Within r2SCAN meta-GGA, the (110) surface of Fe2Co in I4/mmm (5.9 Å film) is found to have a work function of 4.89 eV.
Within r2SCAN meta-GGA, W2AlInO8 in Pmmm is found to have an average nearest-neighbor distance around In (CN = 6) of 2.130 Å.
Within PET-OMat-S (machine-learned potential), HgZn3SeTe3 in R3m is found to have a G_VRH of 18.25 GPa, a Young's modulus E in the Hill approximation of 47.70 GPa, a second-order elastic constant C11 of 67.34 GPa, a second-order elastic constant C12 of 27.07 GPa, a second-order elastic constant C13 of 25.37 GPa and a second-order elastic constant C33 of 80.58 GPa.
a (110)-oriented ordered PbS0.2Te0.8 surface in C2/m (thickness t = 8.5 Å) was studied in HSE06 hybrid DFT, where its average nearest-neighbor distance equals 2.912 Å, its separation of the film's two opposite outermost atomic planes equals 7.816 Å and its shortest interatomic distance equals 2.668 Å.
Within DFT (PBEsol), Mo2VO6 in P42/mnm (remark: doubtful) is found to have a second-order elastic constant C44 of 134.8 GPa, a Poisson's ratio from the Hill-averaged bulk and shear moduli of 0.298, a longitudinal wave velocity of the polycrystalline aggregate of 8.592 km s⁻¹, an isotropic aggregate V_S of 4.609 km s⁻¹ and a θ_D^el of 701.3 K.
TiMoSeTe3 in C2/m was studied in MACE-MPA-0 (machine-learned potential) (remark: doubtful: it includes the strain energy of another functional's geometry), where its E_f equals -0.54 eV per atom.
Within HSE06 hybrid DFT, the (11-20) surface of TiHf2NbC4 in R3m (6.4 Å film) is found to have a density of states within about 0.2 eV of the Fermi energy of 0.316 states/eV per atom.
Within v2-sregTM, O(i)[0] in SmC3O6H3 in R3m (26-atom supercell) is found to have a density of states within about 0.4 eV of the Fermi energy of 0.162 states/eV per atom, a spin polarization near E_F of 95.18 %, a net spin magnetization integrated over the cell of 10 Bohr magnetons and a maximum local spin moment of 4.896 Bohr magnetons.
Within r2SCAN meta-GGA, H(i)[0] in Mo2Si3C5 in Cm (30-atom supercell) is found to have a max. displacement of host atoms of 0.407 Å.
V(Ir)[0] in Ir2AuZn4 in Cmmm (28-atom supercell) was studied in HSE06 hybrid DFT, where its density of states within about 0.4 eV of the Fermi energy equals 0.216 states/eV per atom.
a (001)-oriented LaAuZn2 surface in Cmcm (thickness t = 10.1 Å) was studied in MACE-MPA-0 (machine-learned potential), where its surface energy σ equals 0.93 J/m2.
Within DFT (PBEsol), a (100) film of La2Pd2Ge (about 11 Å thick (on the ordered crystal's own axes), with Y for the outermost La) is found to have an average nearest-neighbor distance of 2.762 Å, a thickness between the outermost atoms of 9.840 Å and a substituent–host NN distance in the slab of 2.941 Å.